First-principles data

compound & space group & functional & V/N [A^3/atom] \\
\hline
Ni2NBr & P3m1 & DFT-LDA & 13.3 \\